Relaxed structures from a DFT study of the reaction Si-O + NH3 → Si-NH2 + H-O of one molecule with one Si-O bond in borosilicate glass with four B to 15 Si (modelled as Si30B8O72)

They can include metastable forms, forms that only their symmetry keeps from distorting, and reference structures, such as a clean host or a free molecule. Many lattices were held, and may come from another functional. Learned potentials proposed many of the starting structures, and made any amorphous part.

A cell of the film with the gas or its products, at a minimum along the reaction's path (8 B, 3 H, 1 N, 72 O and 30 Si atoms), relaxed in r2SCAN+rVV10:
114
Lattice="11.3768 0.2237 0.1267 0.2234 11.6565 -0.1698 0.1243 -0.1699 11.7415" pbc="T T T"
O 5.355 6.744 -0.008
O 6.683 11.599 -0.04
O 10.621 2.88 0.196
Si 6.504 5.7 0.45
Si 9.329 6.806 0.423
O 10.207 5.46 0.494
Si 11.275 4.269 0.719
O 10.813 10.759 0.728
O 5.77 2.379 0.754
O 3.634 4.023 0.81
O 7.828 6.48 0.912
Si 6.511 1.037 1.302
O 9.92 7.931 1.414
Si 4.967 3.541 1.57
O 5.955 4.814 1.687
O 8.023 1.277 1.778
O 0.274 3.827 2.145
O 1.325 11.054 2.296
Si 11.116 11.095 2.276
O 5.647 0.459 2.562
O 3.016 0.736 2.577
B 2.561 11.261 2.771
Si 9.759 8.466 2.922
O 10.115 0.72 2.973
O 4.502 2.857 2.958
O 10.674 9.77 3.13
Si 4.417 1.255 3.229
O 8.217 8.968 3.215
Si 8.675 1.619 3.252
O 9.507 3.028 3.476
O 3.207 10.385 3.624
Si 11 3.583 3.672
O 7.242 2.379 3.887
O 10.12 7.268 3.937
H 8.633 10.982 3.932
O 0.552 2.248 4.274
O 6.674 7.09 4.314
N 8.295 0.249 4.536
Si 7.318 8.555 4.497
O 6.445 4.499 4.582
O 10.954 4.869 4.649
O 4.429 1.062 4.836
O 6.181 9.663 4.792
H 7.346 0.316 4.91
B 6.884 3.227 4.861
B 2.817 10.015 4.876
Si 10.099 6.152 5.106
O 1.506 9.776 5.166
H 8.971 0.285 5.31
Si 6.997 5.828 5.291
O 8.6 5.667 5.472
B 3.422 1.619 5.569
O 2.25 0.925 5.715
Si 0.731 1.514 5.69
O 8.316 8.463 5.78
O 3.738 9.864 5.87
O 11.151 0.426 6.007
O 3.519 2.899 6.032
O 6.889 2.871 6.206
Si 5.308 9.837 6.164
Si 0.467 10.372 6.235
O 10.818 6.752 6.423
O 10.586 9.61 6.423
O 6.299 6.091 6.729
O 0.491 2.559 6.891
Si 9.108 9.244 6.939
O 5.814 11.194 6.897
O 3.71 6.82 7.089
O 8.391 10.674 7.143
O 9.258 2.851 7.248
O 5.62 8.594 7.161
B 3.899 3.275 7.282
O 1.681 5.624 7.369
B 3.029 5.665 7.351
Si 5.273 7.05 7.525
Si 7.673 2.705 7.587
O 3.772 4.559 7.668
O 1.093 10.521 7.707
Si 11.521 6.201 7.771
Si 7.128 11.381 7.842
Si 10.655 3.255 7.97
O 4.414 2.328 8.134
O 7.31 1.258 8.198
O 10.753 4.844 8.236
O 9.07 8.369 8.29
O 2.477 0.703 8.819
O 7.287 3.77 8.751
O 11.382 7.334 8.923
Si 1.987 10.95 8.968
O 5.386 6.783 9.113
O 3.123 9.847 9.251
O 6.84 10.669 9.252
Si 3.684 1.614 9.387
O 10.766 2.465 9.363
Si 10.1 8.139 9.525
B 7.564 3.724 10.094
O 10.49 9.588 10.1
O 4.748 0.711 10.186
B 3.844 9.224 10.223
O 3.037 2.744 10.314
O 1.059 11.084 10.284
O 3.504 5.359 10.418
Si 4.488 6.643 10.462
Si 5.856 11.086 10.459
O 8.452 2.817 10.615
O 3.529 7.942 10.553
Si 9.906 2.119 10.691
O 9.415 7.225 10.661
O 9.738 0.514 10.778
O 4.903 9.835 10.837
O 6.924 4.604 10.9
Si 10.943 10.91 10.905
Si 2.916 4.073 11.203
O 1.357 4.294 11.532

A cell of the film after the reaction (8 B, 3 H, 1 N, 72 O and 30 Si atoms), relaxed in r2SCAN+rVV10:
114
Lattice="11.3768 0.2237 0.1267 0.2234 11.6565 -0.1698 0.1243 -0.1699 11.7415" pbc="T T T"
O 6.728 11.641 -0.045
O 10.77 2.857 0.126
O 5.334 6.719 0.066
O 10.175 5.399 0.384
Si 9.308 6.759 0.392
Si 6.466 5.671 0.547
O 3.791 3.934 0.628
O 10.918 10.429 0.592
Si 11.293 4.276 0.708
O 6.002 2.409 0.888
O 7.82 6.442 0.932
Si 6.639 0.999 1.359
O 9.933 7.819 1.424
Si 5.006 3.492 1.579
O 8.18 1.092 1.811
O 5.9 4.826 1.812
O 1.618 10.524 1.995
Si 11.396 10.728 2.096
O 0.17 3.85 2.164
O 3.11 0.455 2.455
O 5.742 0.433 2.592
B 2.742 10.931 2.627
O 10.599 0.509 2.712
O 4.328 2.736 2.835
Si 9.753 8.368 2.923
Si 9.179 1.196 3.077
O 10.79 9.592 3.082
Si 4.414 1.145 3.169
O 8.232 8.932 3.187
O 9.536 2.743 3.407
O 3.323 10.176 3.619
Si 10.94 3.506 3.67
O 10.067 7.173 3.954
H 8.042 11.315 4.055
O 6.71 2.482 4.181
O 0.568 2.239 4.274
N 8.404 0.466 4.427
O 6.571 7.193 4.359
H 7.186 1.671 4.511
Si 7.313 8.619 4.485
O 6.096 4.67 4.726
O 10.734 4.733 4.68
O 4.36 0.968 4.77
O 6.211 9.757 4.802
B 2.86 9.958 4.881
B 6.504 3.423 5.112
Si 9.962 6.07 5.127
O 1.527 9.769 5.118
H 8.978 0.292 5.25
O 8.437 5.654 5.442
Si 6.847 5.944 5.36
B 3.431 1.588 5.541
Si 0.732 1.496 5.694
O 8.329 8.496 5.746
O 2.25 0.932 5.754
O 3.742 9.923 5.916
O 11.162 0.401 5.985
O 3.616 2.865 5.987
Si 5.325 9.936 6.169
Si 0.49 10.35 6.208
O 10.713 6.622 6.443
O 10.609 9.586 6.449
O 6.706 3.208 6.458
O 6.299 6.248 6.848
O 0.466 2.53 6.897
Si 9.106 9.251 6.931
O 5.829 11.308 6.872
O 9.227 2.981 7.154
B 3.93 3.298 7.24
O 3.696 6.905 7.175
O 5.615 8.721 7.208
O 8.396 10.675 7.173
O 1.677 5.668 7.299
B 3.032 5.718 7.331
O 3.779 4.598 7.57
Si 5.247 7.194 7.615
Si 7.686 2.821 7.652
O 1.168 10.502 7.654
Si 11.512 6.154 7.77
Si 7.146 11.458 7.815
Si 10.619 3.232 7.955
O 4.419 2.39 8.149
O 7.382 1.322 8.151
O 9.027 8.31 8.241
O 10.835 4.787 8.33
O 2.548 0.668 8.808
O 7.447 3.784 8.926
O 11.354 7.302 8.903
Si 2.039 10.92 8.928
O 5.356 6.952 9.207
O 3.145 9.796 9.249
O 6.786 10.803 9.237
O 10.6 2.346 9.295
Si 3.665 1.678 9.385
Si 10.064 8.112 9.472
O 10.465 9.604 9.923
O 2.886 2.829 10.19
O 1.075 11.064 10.218
O 4.745 0.877 10.283
B 7.61 3.674 10.277
B 3.849 9.286 10.3
O 3.478 5.439 10.405
Si 4.467 6.717 10.548
Si 5.845 11.211 10.477
Si 9.924 2.061 10.735
O 9.387 7.254 10.66
O 3.548 8.033 10.748
O 8.47 2.764 10.839
Si 10.981 10.824 10.835
O 9.784 0.46 10.912
O 4.875 9.978 10.877
O 6.878 4.518 11.04
Si 2.93 4.112 11.158
O 1.422 4.372 11.658

A cell of the film with the gas or its products, at a minimum along the reaction's path (8 B, 3 H, 1 N, 72 O and 30 Si atoms), relaxed in r2SCAN+rVV10:
114
Lattice="11.9836 0.0909 0.2505 0.0905 11.5842 0.0179 0.25 0.0179 11.8101" pbc="T T T"
O 1.262 0.082 0.078
H 2.276 4.003 0.209
Si 0.567 1.509 0.332
Si 3.301 8.086 0.302
Si 10.148 10.074 0.284
O 10.941 1.468 0.628
O 8.948 2.71 0.603
O 2.307 9.307 0.643
O 6.89 7.812 0.729
H 1.088 4.827 0.991
O 11.618 9.845 0.972
N 2.016 4.409 1.109
B 10.045 2.266 1.286
H 2.651 5.189 1.292
B 10.273 6.028 1.317
Si 8.389 7.944 1.276
O 9.222 10.987 1.262
O 9.018 6.5 1.639
O 3.357 7.11 1.607
O 1.086 2.142 1.686
O 11.129 5.662 2.298
O 10.287 2.666 2.556
O 3.572 2.994 2.565
O 8.381 8.887 2.602
Si 1.93 3.102 2.696
Si 8.78 10.459 2.749
O 5.944 3.838 3.101
Si 3.519 7.378 3.213
O 7.557 11.315 3.303
O 5.41 1.23 3.4
Si 4.838 2.725 3.512
O 1.36 4.469 3.476
O 3.201 8.929 3.515
B 7.105 4.244 3.696
B 10.914 5.745 3.667
O 5.028 7.017 3.684
O 10.027 10.625 3.727
O 8.127 3.361 3.841
O 1.713 2.105 4.039
Si 9.733 3.243 3.958
O 2.443 6.493 4.004
O 7.195 5.52 4.185
O 5.308 10.298 4.23
O 0.368 11.428 4.235
Si 6.246 11.614 4.177
O 10.389 4.679 4.332
B 2.093 5.214 4.342
O 11.214 6.916 4.293
O 2.957 11.38 4.517
Si 3.756 9.996 4.586
Si 1.546 0.706 4.747
Si 5.976 6.382 4.837
Si 11.014 10.779 4.979
O 10.138 2.161 5.067
O 4.486 2.954 5.075
O 2.543 4.703 5.529
O 11.366 9.294 5.517
Si 10.888 7.754 5.641
O 6.547 0.384 5.706
O 6.648 7.527 5.744
O 5.081 5.428 5.785
O 9.293 7.696 5.887
Si 4.021 4.216 5.957
O 3.631 9.348 6.075
B 9.852 1.388 6.153
O 10.284 11.645 6.162
O 1.358 0.928 6.345
O 7.766 9.751 6.502
Si 7.9 8.145 6.551
O 11.718 7.092 6.862
Si 6.848 10.981 7.009
O 9.243 1.956 7.231
O 3.983 3.709 7.473
Si 3.952 9.854 7.585
O 5.457 10.437 7.62
Si 1.575 0.447 7.856
O 2.92 11.022 8.004
O 7.893 7.685 8.097
O 7.514 0.2 8.169
Si 8.185 1.644 8.407
O 7.022 2.789 8.391
Si 11.986 7.371 8.427
O 0.301 11.283 8.36
O 1.568 7.268 8.524
O 3.82 8.622 8.619
O 1.877 1.743 8.761
O 6.926 5.38 8.832
O 3.811 5.986 8.755
O 11.379 8.841 8.781
Si 3.787 4.387 8.912
Si 3.032 7.332 9.185
O 11.268 6.196 9.264
Si 7.538 6.777 9.365
Si 6.587 3.927 9.461
O 2.415 3.902 9.605
Si 11.842 10.168 9.579
B 1.799 2.681 9.731
O 5.018 3.88 9.836
O 8.903 1.73 9.869
O 9.986 4.089 10.245
O 8.851 6.482 10.263
O 6.444 7.552 10.274
O 1.147 9.68 10.255
Si 10.252 5.682 10.389
O 10.649 10.642 10.588
O 7.435 3.696 10.821
O 2.983 7.318 10.814
O 1.139 2.497 10.898
Si 8.915 3.023 10.854
B 6.232 8.002 11.542
O 10.939 5.912 11.838
O 5.049 8.628 11.832
Si 1.312 10.105 11.82
O 9.621 8.667 11.992

A cell of the film with the gas or its products, at a minimum along the reaction's path (8 B, 3 H, 1 N, 72 O and 30 Si atoms), relaxed in r2SCAN+rVV10:
114
Lattice="11.9836 0.0909 0.2505 0.0905 11.5842 0.0179 0.25 0.0179 11.8101" pbc="T T T"
Si 3.34 8.249 0.182
O 9.227 8.776 0.234
Si 0.705 1.574 0.278
O 10.255 5.829 0.336
Si 1.058 10.173 0.265
O 11.088 1.851 0.424
Si 10.161 10.097 0.364
O 6.726 7.935 0.547
O 8.941 2.741 0.604
H 2.029 5.596 0.592
N 1.114 6.043 0.606
O 1.101 0.103 0.807
O 2.34 9.365 0.77
O 11.603 9.676 1.002
B 10.104 2.358 1.219
O 1.334 2.686 1.246
H 0.524 5.451 1.184
Si 8.132 8.143 1.266
O 3.742 7.204 1.358
O 9.393 11.102 1.401
B 9.83 6.05 1.604
O 8.691 6.756 1.873
O 10.318 2.513 2.549
O 7.959 9.181 2.497
O 3.575 2.907 2.559
O 10.549 5.494 2.605
Si 1.957 2.942 2.699
Si 8.785 10.537 2.817
Si 3.762 7.356 2.967
O 5.941 3.902 3.125
O 1.498 4.43 3.156
O 3.483 8.895 3.348
O 5.502 1.312 3.459
Si 4.858 2.769 3.524
O 5.211 6.912 3.546
O 7.797 11.587 3.508
O 2.588 6.477 3.624
O 1.453 1.85 3.768
O 8.118 3.261 3.78
B 7.132 4.193 3.751
O 10.002 10.186 3.793
Si 9.696 2.966 3.97
B 2.171 5.256 4.022
B 10.728 5.449 3.96
O 0.391 11.081 4.042
Si 6.285 0.149 4.232
O 5.484 10.387 4.153
O 3.025 11.326 4.263
O 7.262 5.399 4.381
Si 3.934 9.997 4.414
Si 1.507 0.439 4.534
O 10.454 4.267 4.59
O 11.234 6.518 4.637
Si 6.013 6.354 4.835
O 9.955 1.714 4.935
Si 11.091 10.442 4.942
O 4.404 3.027 5.056
O 2.475 4.8 5.277
O 11.561 9.011 5.53
O 6.627 7.556 5.707
O 6.527 0.461 5.814
O 4.992 5.514 5.767
Si 10.857 7.576 5.797
O 9.255 7.776 5.759
Si 3.9 4.325 5.878
O 3.767 9.379 5.902
O 1.305 0.675 6.115
B 9.905 1.039 6.115
O 10.442 11.329 6.154
Si 7.886 8.181 6.498
O 7.713 9.785 6.524
Si 6.818 11.012 7.083
O 9.428 1.649 7.235
O 11.371 7.038 7.228
O 3.711 3.857 7.379
Si 3.963 9.787 7.457
Si 1.564 0.367 7.672
O 5.412 10.472 7.656
O 2.816 10.843 7.871
O 7.972 7.651 8.013
O 7.279 2.84 8.242
O 7.495 0.199 8.259
O 2.023 1.773 8.318
Si 8.317 1.587 8.397
O 1.593 7.165 8.43
O 3.869 8.46 8.359
O 0.285 11.393 8.368
Si 11.976 7.415 8.673
O 6.902 5.397 8.78
Si 3.763 4.289 8.92
O 3.806 5.889 8.997
O 11.595 8.947 9.032
Si 3.046 7.301 9.118
Si 6.671 3.891 9.323
Si 7.513 6.803 9.29
B 1.994 2.38 9.536
O 5.101 3.666 9.577
O 2.502 3.643 9.701
Si 11.943 10.362 9.73
O 11.371 6.378 9.754
O 9.006 1.739 9.865
O 6.393 7.662 10.078
O 9.99 4.159 10.258
O 8.778 6.526 10.252
O 1.27 10.147 10.443
O 1.48 1.704 10.583
Si 10.151 5.743 10.582
O 7.448 3.666 10.731
O 2.917 7.593 10.694
O 10.688 10.752 10.705
Si 8.948 3.043 10.837
B 6.142 8.189 11.309
H 1.002 5.991 11.467
O 5 8.917 11.506

A cell of the film with the gas or its products, at a minimum along the reaction's path (8 B, 3 H, 1 N, 72 O and 30 Si atoms), relaxed in r2SCAN+rVV10:
114
Lattice="11.9836 0.0909 0.2505 0.0905 11.5842 0.0179 0.25 0.0179 11.8101" pbc="T T T"
Si 0.839 1.383 0.103
Si 3.22 8.075 0.237
O 11.212 1.588 0.463
O 9.182 2.77 0.544
O 2.19 9.274 0.594
O 6.795 8.111 0.661
O 11.563 9.99 0.859
B 10.123 6.172 1.126
Si 8.318 8.154 1.136
O 9.221 11.18 1.117
B 10.3 2.31 1.176
O 8.873 6.669 1.408
O 1.552 1.465 1.528
O 3.358 7.111 1.534
H 0.352 4.153 1.794
H 1.812 4.904 2.006
O 10.903 5.762 2.155
N 1.249 4.1 2.261
O 3.616 2.841 2.429
O 10.539 2.618 2.485
O 8.406 9.074 2.476
Si 2.014 2.62 2.554
Si 8.763 10.658 2.612
O 5.955 3.881 2.974
Si 3.536 7.288 3.141
O 7.504 11.48 3.167
O 8.208 3.374 3.425
B 7.199 4.284 3.372
Si 4.815 2.865 3.497
B 10.727 5.833 3.527
O 3.334 8.842 3.524
O 5.004 6.801 3.619
O 9.988 10.861 3.612
O 5.404 1.396 3.724
Si 9.779 3.245 3.783
O 7.387 5.591 3.751
O 2.36 6.399 3.8
O 1.627 2.032 4.012
Si 6.208 0.104 4.2
H 0.827 4.511 4.151
O 10.396 4.69 4.195
O 10.972 7.006 4.161
O 5.35 10.378 4.215
O 0.329 11.371 4.318
O 2.93 11.316 4.365
Si 3.814 9.986 4.545
Si 6.226 6.38 4.588
Si 1.546 0.61 4.748
O 4.21 3.41 4.89
B 2.203 5.607 4.918
Si 10.885 10.834 4.942
O 10.003 2.222 4.989
O 1.189 4.734 5.032
O 6.854 7.675 5.302
O 11.078 9.316 5.433
Si 10.819 7.735 5.6
O 6.729 0.319 5.73
O 5.751 5.355 5.751
O 3.167 5.65 5.902
Si 4.363 4.563 6.004
O 10.083 0.139 6.099
B 9.738 1.466 6.094
O 3.671 9.428 6.065
O 9.331 7.482 6.167
O 1.512 0.883 6.332
Si 7.877 8.082 6.486
O 7.92 9.69 6.537
O 11.886 7.14 6.661
Si 6.989 10.913 7.034
O 9.152 2.038 7.183
O 4.363 3.838 7.433
Si 4.04 9.867 7.586
O 5.577 10.368 7.602
Si 1.654 0.391 7.851
O 7.393 7.553 7.921
O 3.079 11.082 8.056
O 7.643 0.125 8.207
O 0.418 11.105 8.214
Si 12.031 7.33 8.261
Si 8.21 1.617 8.431
O 1.602 7.223 8.406
O 6.955 2.649 8.516
O 3.828 8.623 8.587
O 11.315 8.763 8.605
O 1.74 1.678 8.791
O 3.912 6.012 8.783
Si 3.878 4.408 8.866
O 6.884 5.235 8.936
O 11.266 6.156 9.063
Si 3.036 7.321 9.133
O 2.401 3.911 9.236
Si 7.381 6.722 9.288
Si 11.818 10.054 9.432
B 1.903 2.711 9.649
Si 6.536 3.798 9.581
O 9.011 1.746 9.847
O 4.955 3.801 9.929
O 8.84 6.633 9.985
O 9.883 4.189 10.13
Si 10.197 5.776 10.198
O 1.018 9.381 10.15
O 6.348 7.461 10.287
O 10.665 10.691 10.405
Si 8.971 3.044 10.829
O 2.901 7.312 10.754
O 7.43 3.568 10.92
O 1.582 2.605 10.965
O 1.589 11.564 11.312
B 6.127 8.089 11.472
Si 1.249 10.019 11.625
O 10.838 6.06 11.664
O 4.925 8.697 11.706
O 9.539 8.852 11.835
Si 10.364 10.244 11.941

A cell of the film after the reaction (8 B, 3 H, 1 N, 72 O and 30 Si atoms), relaxed in r2SCAN+rVV10:
114
Lattice="11.9836 0.0909 0.2505 0.0905 11.5842 0.0179 0.25 0.0179 11.8101" pbc="T T T"
O 4.914 8.515 0.15
Si 0.655 1.481 0.186
Si 3.351 8.123 0.257
O 2.447 9.456 0.438
O 11.028 1.563 0.525
O 8.947 2.641 0.559
O 7.048 7.74 0.776
O 11.74 9.887 0.869
B 10.105 2.312 1.203
O 9.292 10.91 1.202
B 10.481 5.971 1.34
Si 8.567 7.84 1.287
O 1.296 1.654 1.634
H 2.743 4.625 1.625
O 9.196 6.398 1.644
O 3.205 7.235 1.611
H 1.13 4.746 2
N 2.014 4.304 2.258
O 11.37 5.68 2.324
O 3.693 2.325 2.448
O 10.35 2.762 2.461
Si 2.113 2.644 2.596
O 8.6 8.787 2.607
Si 8.943 10.37 2.712
O 5.762 3.908 2.938
Si 3.366 7.524 3.202
O 5.845 1.297 3.436
Si 4.936 2.6 3.425
B 6.979 4.357 3.407
O 7.71 11.115 3.382
O 8.013 3.48 3.468
O 3.137 9.096 3.514
O 10.245 10.642 3.594
B 11.088 5.768 3.74
O 4.839 7.112 3.736
Si 9.596 3.363 3.776
O 7.072 5.644 3.863
O 2.19 6.707 3.947
O 1.55 2.233 4.083
O 10.187 4.785 4.217
O 11.011 7.079 4.22
O 5.31 10.396 4.209
Si 6.425 11.569 4.211
O 0.508 5.087 4.313
B 1.85 5.5 4.44
O 0.415 11.433 4.441
O 3.005 11.592 4.468
Si 3.75 10.159 4.56
H 0.344 4.227 4.731
Si 5.923 6.418 4.719
Si 1.552 0.795 4.844
O 9.865 2.247 4.91
O 4.409 2.895 4.931
Si 10.993 10.804 5.001
O 2.59 4.76 5.298
O 5.156 5.342 5.648
O 11.207 9.337 5.63
O 6.673 0.337 5.745
O 6.64 7.477 5.694
Si 10.814 7.761 5.656
Si 4.026 4.205 5.787
O 10.047 0.152 6.013
B 9.677 1.472 6.013
O 9.267 7.577 6.081
O 3.579 9.56 6.062
O 1.47 1.091 6.426
O 7.754 9.667 6.523
Si 7.84 8.061 6.607
O 11.765 7.051 6.78
Si 6.908 10.93 7.048
O 9.148 2.024 7.141
O 3.922 3.753 7.319
Si 3.951 9.96 7.594
O 5.478 10.474 7.641
Si 1.581 0.511 7.928
O 2.975 11.151 8.093
O 7.618 0.12 8.193
O 7.704 7.662 8.163
O 0.325 11.225 8.259
Si 8.187 1.615 8.373
O 6.943 2.669 8.388
Si 12.002 7.317 8.358
O 1.582 7.231 8.477
O 3.864 6.037 8.64
O 3.791 8.674 8.551
O 11.352 8.785 8.664
Si 3.768 4.435 8.772
O 7.006 5.273 8.819
O 1.71 1.773 8.903
Si 3.055 7.354 9.123
O 11.288 6.154 9.222
Si 6.553 3.845 9.43
O 2.358 4.011 9.415
Si 7.538 6.678 9.414
Si 11.843 10.096 9.463
O 4.966 3.87 9.712
O 8.954 1.737 9.799
B 1.8 2.816 9.769
O 1.15 9.528 10.1
O 9.975 4.084 10.255
O 8.908 6.472 10.257
Si 10.311 5.664 10.401
O 6.43 7.319 10.406
O 10.68 10.575 10.508
Si 8.906 2.998 10.822
O 7.391 3.6 10.8
O 3.078 7.351 10.752
O 1.345 2.724 11.045
O 1.459 0.117 11.393
B 6.319 7.867 11.648
Si 1.379 10.111 11.601
O 11.072 5.846 11.827
O 9.78 8.572 11.983
Si 10.488 10.034 12.03

A cell of the film with the gas or its products, at a minimum along the reaction's path (8 B, 3 H, 1 N, 72 O and 30 Si atoms), relaxed in r2SCAN+rVV10:
114
Lattice="11.9836 0.0909 0.2505 0.0905 11.5842 0.0179 0.25 0.0179 11.8101" pbc="T T T"
Si 0.747 1.57 0.172
Si 3.254 8.134 0.185
Si 10.116 9.972 0.232
Si 1.013 10.165 0.156
O 11.137 1.878 0.266
O 8.972 2.706 0.473
O 6.73 7.701 0.517
O 2.323 9.376 0.629
O 1.055 0.081 0.723
O 11.581 9.597 0.865
B 10.153 2.366 1.076
O 1.378 2.688 1.125
Si 8.169 7.947 1.171
O 9.328 10.963 1.256
B 9.989 5.961 1.443
O 3.458 7.174 1.463
O 8.786 6.564 1.724
O 10.373 2.538 2.401
O 10.769 5.491 2.432
O 8.003 8.98 2.405
O 3.572 2.888 2.516
Si 1.955 2.946 2.6
Si 8.727 10.405 2.678
O 5.928 3.853 3.024
O 1.513 4.441 3.058
Si 3.609 7.375 3.07
O 5.472 1.25 3.35
O 7.663 11.422 3.278
Si 4.863 2.719 3.458
O 5.105 6.933 3.527
O 3.338 8.903 3.486
O 1.413 1.829 3.619
O 8.156 3.329 3.578
B 7.12 4.207 3.606
O 9.946 10.168 3.679
Si 9.721 3.007 3.808
B 10.825 5.463 3.797
O 2.487 6.476 3.791
O 0.326 11.083 3.931
B 2.138 5.189 4.022
Si 6.235 0.072 4.122
O 7.206 5.413 4.241
O 5.368 10.362 4.204
O 10.484 4.302 4.434
O 2.931 11.327 4.405
Si 1.404 0.468 4.471
O 11.267 6.555 4.479
Si 3.829 9.98 4.59
O 9.929 1.749 4.775
Si 5.961 6.335 4.765
Si 11.019 10.456 4.833
O 4.477 2.949 5.015
O 2.467 4.606 5.216
O 11.483 9.037 5.444
O 6.671 0.44 5.651
O 4.962 5.461 5.689
O 6.611 7.497 5.665
Si 10.859 7.563 5.67
O 9.246 7.661 5.686
Si 3.92 4.234 5.823
O 1.02 0.838 5.997
B 9.865 1.09 5.965
O 10.35 11.364 6.017
O 3.73 9.38 6.072
Si 7.89 8.113 6.423
O 7.767 9.719 6.409
Si 6.891 10.979 6.92
O 9.414 1.731 7.08
O 11.452 7.014 7.061
O 3.761 3.809 7.343
Si 1.376 0.475 7.523
O 5.465 10.513 7.455
O 2.646 10.983 7.608
Si 3.933 9.951 7.659
O 7.975 7.62 7.959
O 7.577 0.151 8.11
O 1.816 1.887 8.189
O 7.223 2.773 8.159
Si 8.331 1.573 8.261
O 1.603 7.085 8.364
O 3.78 8.515 8.447
Si 12.001 7.388 8.523
O 12.135 11.534 8.537
O 6.911 5.343 8.68
Si 3.771 4.291 8.871
O 3.841 5.891 8.945
O 11.649 8.933 8.868
Si 3.019 7.272 9.106
Si 6.662 3.846 9.243
Si 7.523 6.739 9.215
B 1.95 2.411 9.434
H 4.458 0.139 9.47
O 2.486 3.658 9.624
O 5.095 3.651 9.551
O 11.32 6.364 9.554
Si 11.898 10.349 9.597
N 4.168 10.779 9.554
O 9.03 1.71 9.727
O 6.393 7.576 10.028
H 3.253 10.838 10.006
O 10.013 4.117 10.125
O 8.769 6.446 10.2
H 4.78 10.227 10.159
O 1.233 10.181 10.325
Si 10.184 5.699 10.449
O 1.606 1.641 10.498
O 7.469 3.62 10.63
O 10.626 10.638 10.58
Si 8.973 3.006 10.708
O 2.811 7.449 10.717
B 6.137 7.981 11.299
O 4.976 8.682 11.54
O 9.464 8.646 11.923
O 10.665 5.807 11.979

A cell of the film with the gas or its products, at a minimum along the reaction's path (8 B, 3 H, 1 N, 72 O and 30 Si atoms), relaxed in r2SCAN+rVV10:
114
Lattice="11.9836 0.0909 0.2505 0.0905 11.5842 0.0179 0.25 0.0179 11.8101" pbc="T T T"
Si 3.305 8.114 0.088
Si 1.032 10.1 0.133
Si 0.579 1.489 0.189
Si 10.124 10.022 0.234
O 10.956 1.629 0.503
O 6.708 7.881 0.549
O 8.878 2.697 0.593
O 2.298 9.254 0.627
O 1.135 0.027 0.655
O 11.574 9.617 0.879
B 9.999 2.242 1.243
O 1.266 2.569 1.17
Si 8.171 8.024 1.183
O 3.615 7.096 1.311
O 9.329 11.002 1.274
B 9.925 5.946 1.463
O 8.741 6.604 1.689
O 3.603 2.734 2.343
O 10.595 5.377 2.487
O 8.077 9.019 2.463
O 10.2 2.419 2.569
Si 1.986 2.852 2.572
Si 8.818 10.437 2.727
Si 3.68 7.32 2.917
O 5.907 3.834 3.006
O 1.613 4.371 2.999
O 3.425 8.883 3.229
O 5.539 1.23 3.349
Si 4.846 2.669 3.378
O 7.812 11.455 3.444
O 5.128 6.899 3.521
O 2.495 6.479 3.607
O 10.102 10.2 3.647
O 1.545 1.804 3.712
B 7.074 4.137 3.674
O 8.029 3.181 3.816
B 10.69 5.389 3.848
B 2.163 5.204 3.934
Si 9.614 2.912 3.987
O 5.492 10.294 4.025
O 0.465 11.072 4.033
Si 6.289 0.054 4.14
O 7.209 5.373 4.24
Si 3.954 9.901 4.351
O 3.077 11.258 4.354
Si 1.57 0.432 4.548
O 10.373 4.246 4.529
O 11.164 6.491 4.492
Si 5.969 6.299 4.77
Si 11.145 10.404 4.846
O 4.325 2.945 4.883
O 9.905 1.702 4.988
O 2.441 4.741 5.192
O 11.594 8.951 5.389
O 6.481 0.376 5.728
O 4.977 5.394 5.674
O 6.624 7.45 5.686
Si 10.844 7.545 5.671
O 9.246 7.808 5.669
Si 3.86 4.222 5.767
O 3.896 9.149 5.788
O 1.344 0.751 6.111
B 9.915 0.942 6.114
O 10.455 11.238 6.065
Si 7.877 8.125 6.45
O 7.624 9.718 6.517
Si 6.732 10.963 7.033
O 11.382 6.982 7.079
O 9.482 1.46 7.293
O 3.683 3.72 7.258
Si 3.942 9.604 7.345
Si 1.605 0.246 7.627
O 2.655 10.518 7.63
O 5.305 10.453 7.599
O 8.049 7.589 7.959
O 7.38 0.18 8.214
O 7.377 2.822 8.155
O 1.601 7.109 8.3
O 3.921 8.317 8.315
O 0.263 11.327 8.254
O 2.325 1.404 8.44
Si 8.311 1.501 8.381
Si 11.981 7.333 8.534
O 6.929 5.373 8.709
Si 3.748 4.147 8.807
O 3.783 5.752 8.881
O 11.578 8.854 8.924
Si 3.037 7.164 9.031
Si 6.719 3.859 9.218
Si 7.585 6.75 9.241
O 5.153 3.563 9.4
O 11.38 6.25 9.563
Si 11.92 10.285 9.598
B 2.314 2.055 9.707
O 2.583 3.464 9.651
O 8.934 1.637 9.881
H 4.512 1.595 10.015
O 6.484 7.622 10.042
O 10 4.052 10.239
O 8.832 6.425 10.209
O 1.254 10.071 10.313
N 3.656 1.379 10.531
O 1.172 1.75 10.473
Si 10.226 5.643 10.49
H 3.574 0.365 10.618
O 2.87 7.418 10.624
O 10.661 10.664 10.575
O 7.436 3.627 10.659
Si 8.922 2.973 10.814
B 6.162 8.097 11.274
O 4.973 8.768 11.433
H 3.768 1.779 11.467
O 9.457 8.706 11.921
O 10.685 5.82 12.024
